| Compound | Case | Functional | Remark | Mean P–Si distance (defect P to 2 Si neighbours) [Å] |
|---|---|---|---|---|
| alpha-quartz SiO2 | P_O, defect charge +1, C1 point symmetry | HSE06 at r²SCAN's lattice | the ground state's spin is unsure | 2.217 |